First-principles data

Within r2SCAN + SOC, LaIrSi (space group P2_13, no. 198) (r2SCAN-relaxed structure) is found to have a ρλ at constant λ of 37.1 ×10⁻¹⁶ Ω m².
Within B2GP-PLYP-D3(BJ)//ωB97X-D3(BJ), the gas-phase reaction e + MoO2F → MoO2 + F⁺ + 2e (remark: not checked against measurements) is found to have a thermochemical reaction threshold ΔE(0 K) of 23.25 eV.
Substitutional F on the O site complexed with a vacancy on the O sublattice in baddeleyite-type HfO2 (at O sites with 3 Hf neighbors (average 2.08 Å) and 3 Hf neighbors (average 2.08 Å), spin moment 0 μB in the +3 charge state and 1 μB in the +2 charge state) was studied in DD-r2SCAN + one-dimensional multiphonon theory with HSE06 coupling (remark: the pair isn't bound at some charges; from an extrapolated curve; other routes probably dominate; such values missed their lab check badly, and real capture can be far faster), where its direct multiphonon electron capture cross-section at 300 K, charge state +3 equals 2.5e-18 cm².
Within HSE06 (partly with r2SCAN force constants) + T-matrix and Boltzmann transport, substitutional Sb on the In site in ZnInGaO4 (space group R3m, no. 160) (ordered approximant, +2 charged defect, excl. free-carrier scattering, directional avg.) (remark: the same calculation in r2SCAN missed its lab check on dopants that give free carriers; the defect's scattering is probably a little low; the real, disordered material conducts heat much less well) is found to have a defect concentration giving Δκ_L/κ_L,0 = −10% at 300 K of 1.1e+20 per cm³.
polar orthorhombic (Pca21) Hf0.5Zr0.5O2 with La on 6.25% of the cation sites and compensating vacancies on 1.56% of the O sites ((001) film at +1% biaxial strain, one quasi-random Hf15Zr15La2O63 cell, uniform polarization reversal with the polar and spacer layers swapping roles) was studied in r2SCAN+rVV10, where its mean anion travel with respect to the cation sublattice equals 0.454 Å and its effective charge of an anion over its travel equals -1.92 e.
Substitutional Ge on the Ga site complexed with a vacancy on the Ga sublattice in wurtzite GaN (space group P6_3mc, no. 186) (charge 0, spin 1, about C1 symmetry, nucleus: N with 3 Ga at 1.92 to 1.93 Å, 3.6 Å from the atom with the most spin) was studied in r2SCAN on HSE06 geometries (remark: in a test radical the isotropic part was over 25% off the all-electron value), where its isotropic hyperfine parameter A_iso of ¹⁴N equals 29.7 MHz and its axial part b of the ¹⁴N hyperfine interaction (A∥ = a_iso + 2b) equals 18.0 MHz.
Within r2SCAN+rVV10//rev-vdW-DF2, the reaction CHC* → CH* + C* on Si-terminated ZrSi2(021) (axes c < a < b) (remark: the same calculation in rev-vdW-DF2 missed its lab check) is found to have a barrier height from the adsorbed reactant to the transition state of 1.30 eV.
Within r2SCAN+rVV10, the band of the antisymmetric C-H stretch of CH3 bonded to N (the lower in wavenumber of 2 such; 9 modes per cell) at the reacting site after the step O-H* + Hf(NMe2)4 → O-Hf(NMe2)3* + HNMe2 on OH/H-terminated Ge(100)-(2×1) (one of each per dimer, all OH on the same side of the dimer row) (cell covering 1.3 square nanometres) (remark: the product may have lower forms) is found to have a lower end of the band's harmonic frequency range of 2970 cm-1 and a highest harmonic normal-mode frequency within the band of 3019 cm-1.
Within HSE06, substitutional Ta on the Si site in zinc blende SiGe (space group F-43m, no. 216) (ordered alloy, ground-state structure in each charge state) (remark: not checked against measurements) is found to have a principal value of the isotropic elastic dipole tensor, P, for q = -1 and E_F = E_VBM (positive = expansive) of 6.0 eV.
Within r2SCAN, the 12 O atoms (those within 4 Å of the defect) at an O vacancy (charge +2; the missing O was bonded to 1 In, 1 Ga and 1 Zn; nearest metals Zn at 1.7 Å, Ga at 2.0 Å, In at 2.3 Å, Ga at 2.6 Å and Ga at 2.8 Å) in non-crystalline In–Ga–Zn oxide with [In]:[Ga]:[Zn] = 1:3:2 (remark: not checked against measurements; a learned potential made the glass; without the cell's charged background, about 0.2 eV higher per unit of positive charge) is found to have a mean O 1s ΔBE (initial state, same atoms, defective minus defect-free) of 0.52 eV.
Within transition-state theory on r2SCAN+rVV10, MoCl5 adsorbed on a full inhibitor layer of butylphosphonic acid (bound by BuPO3H2 → PC4H10O3* + ½ H2; 5.4 per nm²), less one molecule per cell, on bare W(110) (1.48 nm² cell, gas at 10 Pa) (remark: not checked against measurements; the adsorbed precursor is ionized, so this holds only at about one per cell; the reference layer relaxed to a lower form; with estimated vibrations) is found to have a lg θ_eq for molecular adsorption at 400 °C, with no reactions considered of 0.0.
Within rev-vdW-DF2, decomposition of surface-bound cyclo[C(C(C)(CH3))CHCC(C)CHCH] to adsorbed cyclo[C(C(C)(CH2))CHCC(C)CHCH] and adsorbed H over Ru(10-11) (remark: this method missed its lab check) is found to have a barrier height from the adsorbed reactant to the transition state of 0.83 eV.
Within r2SCAN+rVV10, the reaction HfCp2Me2 → Hf(C5H5)2Me* + Me* (HfCp2Me2 = bis(cyclopentadienyl)dimethylhafnium) on amorphous TiO2 with 4.1 OH per nm² (1.46 nm² cell) (remark: one patch of a glass that a learned potential made) is found to have a d_TS(Hf–O) of the bond formed in the reaction of 2.27 Å, a d_TS(C–Ti) of the bond formed in the reaction of 2.32 Å, a d_TS(Hf–C) of the bond cleaved in the reaction of 2.51 Å and a TS imaginary frequency (lower bound) of 207 cm-1.
Within harmonic transition-state theory on rev-vdW-DF2, the elementary reaction SiH4* → SiH3* + H* on the Si-terminated (111) surface of C54-phase TiSi2 at a preadsorbed Cl coverage of 7.3 nm⁻² (1.36 nm² of surface per periodic cell) (remark: this method missed its lab check on clean surfaces' barriers; the layer has a lower arrangement that the search missed; the surface itself rearranges; counts from the reactant's rearranged layer; the top may be too high, as its layer is in a higher form than the reactant's; may include a further rebuilding of the surface; any barrier to entering the layer is left out) is found to have a log10 of the reactive sticking coefficient at 300 °C, neglecting site blocking by the layer of -5.5.
the reaction [Pb(OH)2(H2O)2](aq) ⇌ [Pb(OH)3]⁻(aq) + H2O + H⁺(aq) was studied in ωB97M-V/C-PCM//B3LYP-D4 with no outer waters and a literature proton hydration energy (remark: the same calculation in ωB97M-V/SMD missed its lab check), where its acidity constant pK_a at 25 °C equals 12.3.
Within HSE06 on r2SCAN geometries (VASP), boron replacing silicon at the intrinsic stacking fault on the (111) plane in Si (space group Fd-3m, no. 227) (defect charge of -1) (remark: not checked against measurements; may be wrong, to judge by measurements) is found to have a segregation energy at the site closest to the fault plane (negative = bound) of 0.049 eV and an E_seg at the most stable site near the fault, negative for binding of 0.001 eV.
A Zn atom (bonded to 4 O; 3.60 Å from the defect) at an O vacancy holding one H (charge -1; as H on metal; the missing O was bonded to 1 Ga and 3 Zn; nearest metals Zn at 1.5 Å, Zn at 1.6 Å, Zn at 1.8 Å, Zn at 2.0 Å and Zn at 3.3 Å) in amorphous gallium-zinc oxide (1:2 Ga:Zn) was studied in LAK on r2SCAN geometries (remark: such values missed their lab check; a learned potential made the glass; metals trap two of the electrons, and in HSE06 such forms are almost never as stable as charge +1), where its zinc-67 quadrupolar coupling C_Q equals -22.4 MHz.
Within ωB97M-V//ωB97X-D3(BJ), gaseous Y(OMe) (name: methoxoyttrium) is found to have a ground-state multiplicity of 1.
Within transition-state theory on r2SCAN+rVV10, the reaction O-H* + TiI4 → O-TiI3* + HI on amorphous SiO2 with 4.1 OH per nm² (1.45 nm² cell, gas at 10 Pa) (remark: this method missed its lab check on sticking probabilities; a lower path may exist; one patch of a glass that a learned potential made; the slab has a lower form) is found to have a log10 of the site-normalized net reaction rate in s⁻¹ at 150 °C, with competing channels neglected of 2.3, a log10 of the site-normalized net reaction rate in s⁻¹ at 250 °C, with competing channels neglected of 1.4, a log10 of the site-normalized net reaction rate in s⁻¹ at 350 °C, with competing channels neglected of 0.8 and a log10 of the site-normalized net reaction rate in s⁻¹ at 450 °C, with competing channels neglected of 0.5.
the sublimation 1/2 Ti2(C6H18N4Si)2(NMe2)4(s) → TiC10H30N6Si(g) (C6H18N4Si has SMILES CN(C)[Si]([N-2])(N(C)C)N(C)C) (molecular crystal in the P-1 structure, primitive cell of 1 formula unit) was studied in rev-vdW-DF2 (remark: this method missed its lab check on differences between like compounds; this functional's sublimation energies depend on the pseudopotentials), where its static sublimation energy without vibrational contributions equals 303.5 kJ/mol and its molar sublimation enthalpy Δ_subH_m(298 K) equals 299.4 kJ/mol.
Within RPBE, fcc Ir Σ3(112)[1-10] symmetrical tilt grain boundary with N solute (A = 0.72 nm² per solute) (remark: only its sign in r2SCAN was checked against measurements) is found to have a change in ideal work of separation per segregant atom, Rice-Wang thermodynamic model, segregant remaining at its as-fractured site (negative if embrittling) of -2.07 eV.
Within scalar-relativistic ωB97M-V, a pair of neutral Lu and Hf atoms in vacuum (lowest electronic state found, unrestricted calculation) (remark: unlike r2SCAN's) is found to have a net unpaired electron count at an internuclear distance of 0.45 Å of 3, a net unpaired electron count at an internuclear distance of 1.6 Å of 1 and a net unpaired electron count at an internuclear distance of 2.4 Å of 3.
Within PBEsol, substitutional Nb on the Al site in NiAl (space group Pm-3m, no. 221) (remark: not checked against measurements) is found to have a formation energy relative to the most stable Nb site in the extreme Ni-rich limit, where a native defect has zero formation energy of 0.00 eV, a formation energy relative to the most stable Nb site in the extreme Al-rich limit, where a native defect has zero formation energy of 0.00 eV and a relative formation energy of Nb (most stable site = 0) at chemical potentials midway between the two limits of 0.00 eV.
gaseous WF5(OH) (name: pentafluoro(hydroxo)tungsten) was studied in ωB97X-D3(BJ), where its net Hirshfeld charge on the W atom equals 0.96 e, its Hirshfeld atomic charge of each F equals -0.18 e and its Hirshfeld charge on the OH ligand equals -0.03 e.
An In atom (bonded to 6 O; 2.55 Å from the defect) at an O vacancy holding one H (charge -1; as H on metal; the missing O was bonded to 2 In, 1 Ga and 1 Zn; nearest metals In at 2.0 Å, Zn at 2.0 Å, Ga at 2.5 Å, In at 2.6 Å and Zn at 3.1 Å) in non-crystalline In–Ga–Zn oxide with [In]:[Ga]:[Zn] = 1:3:6 was studied in r2SCAN (remark: not checked against measurements; a learned potential made the glass; the structure isn't a minimum in HSE06; metals trap two of the electrons, and in HSE06 such forms are almost never as stable as charge +1; includes a lasting rearrangement of the glass; without the cell's charged background, about 0.2 eV higher per unit of positive charge; with the core hole its sign may differ), where its initial-state In 1s binding energy relative to the average for indium in the defect-free film equals 0.05 eV and its In 1s binding energy shift in the initial-state approximation, relative to the same atom without the defect equals 0.37 eV.
gaseous SbBr2 (name: antimony dibromide) was studied in ωB97X-D3(BJ), where its net Hirshfeld charge on the Sb atom equals 0.30 e, its Hirshfeld atomic charge of each Br equals -0.15 e, its Hirshfeld ρ_s(Sb) equals 0.82 and its Hirshfeld ρ_s per Br atom equals 0.09.
Within binary-encounter-Bethe (BEB) theory on Hartree-Fock orbitals with an ωB97M-V threshold, gaseous BBr3(py) (name: tribromo(pyridine)boron) (remark: not checked against measurements) is found to have a Maxwellian electron-impact ionization rate coefficient at T_e = 2 eV of 8.8e-16 m³/s, a Maxwellian electron-impact ionization rate coefficient at T_e = 3 eV of 6.7e-15 m³/s, a Maxwellian electron-impact ionization rate coefficient at T_e = 5 eV of 4e-14 m³/s and a Maxwellian electron-impact ionization rate coefficient at T_e = 10 eV of 1.9e-13 m³/s.
Random vacancies on the N sublattice of Mo2N (space group I4_1/amd, no. 141) (9% of N sites, equivalent to 3.1 per 100 total lattice sites) was studied in PBEsol (remark: the perfect host distorts too; even the perfect host changes shape in PBEsol, so it may not keep this structure), where its RMS atomic displacement from lattice sites equals 0.08 Å and its largest principal strain against the perfect crystal at equal volume (in any cell, uncertain by up to 2 points) equals 1.9 %.
Within scalar-relativistic r2SCAN, an isolated pair of neutral Ar and Mn atoms (lowest electronic state found) is found to have a relative energy E_rel of the second-lowest vs. the lowest electronic configuration found at 0.35 Å of 0.04 eV, a relative energy E_rel of the second-lowest vs. the lowest electronic configuration found at 0.7 Å of 0.44 eV, a relative energy E_rel of the second-lowest vs. the lowest electronic configuration found at 0.9 Å of 0.85 eV, a relative energy E_rel of the second-lowest vs. the lowest electronic configuration found at 1 Å of 0.06 eV, a relative energy E_rel of the second-lowest vs. the lowest electronic configuration found at 1.1 Å of 0.64 eV and a relative energy E_rel of the second-lowest vs. the lowest electronic configuration found at 1.2 Å of 0.55 eV.
gaseous CH2NCCH (10 Pa in 100 Pa of N2) was studied in unimolecular rate theory on ωB97M(2)//PBE0-D3(BJ) (remark: the same calculation in ωB97M-V missed its lab check on main-group rates; faster routes may be missing), where its upper-limit log10 k_tot (k_tot in s⁻¹), single-step unimolecular dissociation, all channels, 100 °C equals -41.6, its upper-limit log10 k_tot (k_tot in s⁻¹), single-step unimolecular dissociation, all channels, 200 °C equals -29.3, its upper-limit log10 k_tot (k_tot in s⁻¹), single-step unimolecular dissociation, all channels, 300 °C equals -21.2 and its upper-limit log10 k_tot (k_tot in s⁻¹), single-step unimolecular dissociation, all channels, 400 °C equals -15.6.
Within ωB97M-V/SMD//B3LYP-D4, the first intermediate in the aqueous cleavage of the Hf-O bond of Hf(OH)3-OZr(OH)3 (a cluster model of doped or mixed HfO2) by H2O2 (keeping its O-O bond) (3 further explicit waters, etchant at 1 mol/L, a path on which the metal first binds the new group; at this point: with the bond whole and a new group other than water on the metal) is found to have a WBI(Hf–O_leaving) of 0.51, an intrinsic atomic orbital partial charge on the central hafnium atom of 1.73 e and an IAO charge q(O) of the leaving atom of -0.83 e.
Within HSE06 on r2SCAN geometries, an O atom (bonded to 2 In and 2 Zn; 2.83 Å from the defect) at an O vacancy (charge 0; the missing O was bonded to 1 In, 1 Ga and 2 Zn; nearest metals Ga at 1.7 Å, In at 1.8 Å, Zn at 1.9 Å, Zn at 2.8 Å and Zn at 2.9 Å) in non-crystalline In–Ga–Zn oxide with [In]:[Ga]:[Zn] = 5:1:6 (remark: such values missed their lab check; a learned potential made the glass) is found to have a ¹⁷O NMR quadrupolar coupling parameter C_Q of 2.34 MHz.